Ag₅IO₆ [#167] | vdW-DF3-opt2 | enthalpy of formation -0.27 eV atom⁻¹
rock salt VN | r²SCAN | enthalpy of formation -1.22 eV atom⁻¹ [expt.: formation enthalpy -217.3 kJ/mol (B1)]
vacancy-ordered double perovskite Cs2SnBr6 [Fm-3m] | GGA-PBEsol | enthalpy of formation -1.26 eV atom⁻¹
CsInCl₃ [#87] | LDA | enthalpy of formation -1.65 eV atom⁻¹
cubic spinel CdIn₂O₄ | PBE0 | enthalpy of formation -1.52 eV atom⁻¹
ThMn12-type TiBe₁₂ | r2SCAN+D3 | enthalpy of formation -0.16 eV atom⁻¹
cubic perovskite CsCaCl₃ [#221] | LDA | enthalpy of formation -2.51 eV atom⁻¹
La3Si2 [P4/mbm] | GGA-PBE | enthalpy of formation -0.63 eV atom⁻¹
Cr23C6 [Fm-3m] | PBE0 | enthalpy of formation 0.20 eV atom⁻¹ [expt.: formation enthalpy -87.2 kcal/mol, or -0.13 eV/atom (298 K)]
defect chalcopyrite CdIn₂Te₄ [#82] | HSE06 | enthalpy of formation -0.51 eV atom⁻¹
Na₃AlF₆ [#14] | B3LYP | enthalpy of formation -3.43 eV atom⁻¹ [expt.: formation enthalpy -3284 kJ/mol (cryolite, 298 K)]
CsIO₃ [#160] | RPBE | enthalpy of formation -0.81 eV atom⁻¹ [expt.: CsIO3 (phase not stated): formation enthalpy -526.3 kJ/mol (298 K)]